We ran r2SCAN on Ni3Sn-type AlLa3 and found that its net magnetic moment μ is 0.0 Bohr magnetons per atom.
We ran r2SCAN on Li2PtIrTe4 in P-3m1 and found that its net magnetic moment μ is 0.0 Bohr magnetons per atom.
We ran PBE on Ga3ZnNi2Li2 in Pn-3m, No. 224 and found that its net magnetic moment μ is 0.0 Bohr magnetons per atom.
When RbBF4 in I41/amd, No. 141 is calculated with r2SCAN0, the net magnetic moment μ is 0.0 Bohr magnetons per atom.